Calculated properties

Compound  System  Functional  Remark  Result
amorphous indium zinc oxide with an atomic In:Zn ratio of 1:1  O atom (neighbours Zn at 1.98 Å (which has 4 O), Zn at 2.00 Å (4 O), In at 2.10 Å (4 O), In at 2.39 Å (6 O)), quenched, defect-free, sample ID 6  r2SCAN ΔSCF  not checked against measurements; a learned potential made the glass  E$_B$(O 1s) − ⟨E$_B$(O 1s, defect-free film)⟩ 0.41 eV
Al$_2$O$_3$ on (001)-oriented Si  O atom (bonded to 1 Si at 1.80 Å and 2 Al at 1.84 to 1.95 Å; 1.8 Å from the defect's centre; 1.6 Å into the amorphous Al2O3 from the interface) at a Si dangling bond (backed by two Si and one O) (charge +1; 0.1 Å into the Si from the interface) in a stack  r2SCAN ΔSCF on HSE06 geometries  atoms' shifts narrowly missed their lab check; one small model of the interface  O 1s chemical shift from the average binding energy in the bulk-like region of the amorphous Al$_2$O$_3$ in the absence of the defect 1.09 eV
α-cristobalite SiO$_2$(101) slab with single (Q3) silanols at a coverage of 4.9 nm⁻²  O atom (in C6H13O3V; bonded to C and V; accepting an H bond from O) of the adsorbed product of the step O-VO(OiPr)2* + H → O-VO(OiPr)(OCMe2)* + H2 (earlier: VO(OiPr)3 binds at O-H and loses OiPr as iPrOH), at a coverage of 0.61/nm²  HSE06 ΔSCF on r2SCAN+rVV10 geometries  not checked against measurements; the product may have lower forms  core-level O 1s binding-energy shift (relative to O bonded to C and V in gaseous VO(OiPr)3) -0.63 eV
(001)-oriented monoclinic HfO$_2$ on amorphous SiO$_2$  O atom (bonded to 1 Si at 1.62 Å and 2 Hf at 2.19 to 2.23 Å; 2.3 Å from the defect's centre; at the interface) at an O vacancy (charge +1; spin moment 1 μB; 0.7 Å into the monoclinic HfO2 from the interface) in a stack  HSE06 ΔSCF  atoms' shifts narrowly missed their lab check; one small model of the interface; the mean of any spin-split line  defect-induced shift in the O 1s binding energy of the same atom 0.83 eV
monoclinic HfO$_2$  point defect S$_{O}$, charge +4, on the O site with 3 Hf at 2.04 to 2.14 Å, atom: O with 1 S at 1.63 Å and 3 Hf at 2.21 to 2.40 Å, 1.6 Å from the defect  PBEsol ΔSCF on r2SCAN geometries  such values missed their lab check; metastable, as the same atoms form a lower defect  O 1s XPS chemical shift vs. the equivalent site in the defect-free crystal 3.13 eV; O 1s binding energy minus its site-averaged value in the defect-free lattice 2.89 eV
hydroxylated (0001) slab of hexagonal La$_2$O$_3$ (OH coverage: 10.0 nm⁻²)  surface O atom (bonded to H and 2 La, and to Al of the adsorbate; donating an H bond to O; 0.2 Å above the adsorbate-free surface's top heavy atom) beside the adsorbed product of the step O-AlEt2* + H2O → O-AlEt(OH)* + C2H6 (earlier: AlEt3 monomer binds at O-H and loses Et as C2H6), at a coverage of 0.83/nm²  PBEsol ΔSCF on r2SCAN+rVV10 geometries  its lab check passed, but had no case like this; one of several forms of this termination; the surface is metastable, as it has a lower form; the substrate's O line converged slowly; the product may have lower forms; a little less sure, as it converged slowly  O 1s binding energy shift relative to the substrate peak 2.95 eV
Al2O3 on cation-terminated In0.5Ga0.5As(001)  O atom (bonded to 1 Ga at 1.83 Å, 1 Al at 1.86 Å and 1 In at 2.24 Å; 1.8 Å from the defect's centre; 0.4 Å into the amorphous Al2O3 from the interface) at a Ga dangling bond (backed by two As and one O) (charge +1; 0.8 Å into the In0.5Ga0.5As from the interface) in a stack  PBEsol ΔSCF on HSE06 geometries  atoms' shifts narrowly missed their lab check; one small model of the interface; the alloy is an ordered stand-in  defect-induced shift in the O 1s binding energy of the same atom 0.49 eV; initial-state part of the defect-induced O 1s BE shift (same atom, with vs. without the defect) 0.64 eV; core-hole screening contribution to the O 1s shift with respect to the same atom in the absence of the defect -0.15 eV
amorphous Al2O3 on amorphous InGa3Zn2O8  O atom (bonded to 1 H at 0.96 Å, 1 Ga at 1.85 Å and 1 Zn at 2.10 Å; bonded to the added H; 1.9 Å into the amorphous InGa3Zn2O8 from the interface) at a Ga vacancy with added H (charge -2; 1.6 Å into the amorphous InGa3Zn2O8 from the interface) in a stack  PBEsol ΔSCF on HSE06 geometries  atoms' shifts narrowly missed their lab check; one small model of the interface; includes a wider rearrangement of the stack; atoms move off their sites  defect-induced shift in the O 1s binding energy of the same atom 0.74 eV; initial-state part of the defect-induced O 1s BE shift (same atom, with vs. without the defect) 0.03 eV; core-hole screening contribution to the O 1s shift with respect to the same atom in the absence of the defect 0.71 eV
amorphous Al2O3 on amorphous InGaZnO4  O atom (bonded to 2 Al at 1.69 to 1.82 Å and 1 Ga at 1.84 Å; 3.2 Å from the defect's centre; 0.1 Å into the amorphous Al2O3 from the interface) at an O vacancy with added F (charge +1; 0.7 Å into the amorphous Al2O3 from the interface) in a stack  PBEsol ΔSCF on HSE06 geometries  atoms' shifts narrowly missed their lab check; one small model of the interface; includes a wider rearrangement of the stack  O 1s chemical shift from the average binding energy in the bulk-like region of the amorphous Al$_2$O$_3$ in the absence of the defect 0.08 eV; initial-state component of the O 1s binding-energy shift, referenced to the average peak position inside the pristine a-Al$_2$O$_3$ 0.23 eV; O 1s CLS, screening part (ref. mean line inside defect-free a-Al$_2$O$_3$) -0.15 eV
amorphous InGaZnO_x (In/Ga/Zn molar ratio 3/2/1)  O atom (neighbours Ga at 1.81 Å (which has 4 O), Ga at 1.88 Å (5 O), In at 2.10 Å (6 O); 3.44 Å from the defect) at an O vacancy (charge 0; the missing O was bonded to 3 In and 1 Ga; nearest metals In at 1.9 Å, In at 2.1 Å, In at 2.4 Å, Ga at 2.4 Å and Ga at 3.7 Å)  LAK ΔSCF on r2SCAN geometries  not checked against measurements; a learned potential made the glass; it may ionize in a larger cell  E$_B$(O 1s) − ⟨E$_B$(O 1s, defect-free film)⟩ -0.84 eV
C-type Sc$_2$O$_3$  v$_{Sc}$-Zr$_{Sc}$ complex, charge -2, on the Sc site with 6 O at 2.12 Å and the Sc site with 6 O at 2.08 to 2.16 Å, atom: O with 2 Sc at 2.02 to 2.03 Å and 1 Zr at 2.06 Å, 2.1 Å from the defect  r2SCAN ΔSCF  such values missed their lab check  E$_B$(O 1s) − E$_B$(O 1s, perfect crystal) -0.74 eV; initial-state term of ΔE$_B$(O 1s) (defective minus perfect crystal) -0.71 eV; screening contribution to the O 1s binding-energy shift with respect to the pristine crystal -0.03 eV
amorphous indium gallium oxide with an atomic In:Ga ratio of 3:1  O atom (neighbours In at 2.09 Å (which has 5 O), In at 2.11 Å (6 O), In at 2.27 Å (6 O), In at 2.40 Å (6 O); 2.71 Å from the defect) at interstitial H (charge -1; as H on metal; nearest metals Ga at 1.6 Å, In at 2.4 Å, In at 3.1 Å, In at 3.3 Å and Ga at 3.6 Å)  r2SCAN ΔSCF  not checked against measurements; a learned potential made the glass; usually not the lowest form at this charge; includes a lasting rearrangement of the glass; without the cell's charged background, about 0.2 eV higher per unit of positive charge  E$_B$(O 1s) − ⟨E$_B$(O 1s, defect-free film)⟩ -0.57 eV